DFT results

With PET-OMAD-S (machine-learned potential), we obtain for orthorhombic Sn-Al compound SnAl2 (space group Immm, no. 71) (-1.6% biaxial strain in the (010) plane) a strain energy per atom of 2.745 meV per atom and an average of the two in-plane principal stresses (tension taken as positive) of -1.350 GPa.
Calculations on rhombohedral Zr5C2N3 (space group R-3m, no. 166) (+2.4% biaxial strain in the (0001) plane, other dimensions held) with PBEsol yield a computed band gap of 0.0 eV.
With PBE, we obtain for tetragonal Al4P3As (space group P-4m2, no. 115) (+2.25% biaxial strain in the (001) plane) a harmonic mean of the directional hole effective masses of 0.311 m₀, a strain energy per atom of 7.843 meV per atom and an average of the two in-plane principal stresses (tension taken as positive) of 2.571 GPa.
Calculations on cuprite-type Ag2O with LDA yield an elastic constant C11 of 104.1 GPa, an elastic constant C12 of 103.2 GPa and an elastic constant C44 of -4.16 GPa.
Calculations on monoclinic manganese tin tantalum oxide MnSnTa2O8 (space group C2/m, no. 12) (spins alternating (110) planes) with PBEsol yield a maximum local spin moment of 4.409 μ_B and an energy difference ΔE with respect to the ferromagnetically initialised state of -4.93 meV per Mn atom.
Calculations on cubic Pd-Li-Bi compound Pd2LiBi (space group Fm-3m, no. 225) with PBE yield an incompressibility of 79 GPa.
Calculations on monoclinic indium gallium oxide InGa3O6 (space group Cm, no. 8) (-3% uniaxial strain along [001]) with PBE yield a unit-cell edge length a of 12.80 Å, a cell parameter along the b axis of 3.160 Å, a c of 5.963 Å, a mass per unit volume of 5.938 g/cm³, an average nearest-neighbour interatomic distance of 1.932 Å and a shortest In nearest-neighbour distance of 2.015 Å.
With revPBE+D3, we obtain for Mg3Cd4HgSe8 (space group Pm) (-2% biaxial strain in the (010) plane) a harmonic mean of the directional hole effective masses of 0.376 m₀, a strain energy per atom of 2.014 meV per atom and an average of the two in-plane principal stresses (tension taken as positive) of -0.549 GPa.